Calculated properties

formula & case & theory & remark & ground-state Bader charge of Ru [e] & final-state Bader charge of Ru, including the core-hole charge [e] \\
\hline
Ru(0001) (clean surface) & surface Ru atom (bonded to 9 Ru, and to Mo of the adsorbate; 0.1 Å below the adsorbate-free surface's top heavy atom) beside intact adsorbed Mo(NtBu)2(NMe2)2, coverage 0.63 per nm² & r2SCAN on r2SCAN+rVV10 geometries & partly dissociated, with a bond stretched by over 18% & -0.16 & -0.45 \\